Simulation summary

| Compound | Symmetry | Case | Functional | Remark | Result |
|---|---|---|---|---|---|
| amorphous SiO2 surface at a coverage of 4.1 OH per nm² | - | C atom (in C3H7Cl2Si; bonded to 2 H, C and Si) of the adsorbed product of the step O-H* + Si(nPr)Cl3 → O-Si(nPr)Cl2* + HCl, 0.69 nm⁻² coverage | PBEsol ΔSCF on r²SCAN+rVV10 geometries | its lab check passed, but had no case like this; one small patch, and a learned potential made the glass; the surface is metastable, as it has a lower form; the product may have lower forms | core-level C 1s binding energy (from the vacuum level of the adsorbate-free surface, calibrated to one measured line) 290.13 eV |
| GaN (wurtzite), Ca content 8.33% and Si content 8.33% of cation sites | - | unstressed single-domain crystal, disorder represented by a single Ga40Ca4Si4N48 quasirandom cell | r²SCAN+rVV10 | not checked against measurements | elastic constant C11 320 GPa; elastic constant C12 128 GPa; elastic constant C13 105 GPa; elastic constant C33 343 GPa; elastic constant C44 83 GPa |
| Si2N2O (disilicon dinitride oxide) | Cmc21, #36 | vacancy on the silicon sublattice (V(Si)), charge 0, atom: Si with 1 O at 1.65 Å, 2 N at 1.74 to 1.78 Å and 1 Si at 2.49 Å, 1.5 Å from the defect | HSE06 ΔSCF on r²SCAN geometries | such values missed their lab check; the frozen core may make Si's shifts 10 to 20% too large | core-level Si 2p binding-energy shift (relative to the perfect crystal) -0.35 eV |
| hydrogen at the [1-10] tilt Σ11 (113) symmetric coincidence-site-lattice grain boundary in FCC Al | - | areal solute density 1/0.93 nm⁻² | RPBE | only its sign in r2SCAN was checked against measurements | Rice-Wang change in the work of separation per solute atom (negative if embrittling) (solute at its most stable site on either fracture surface) -0.56 eV |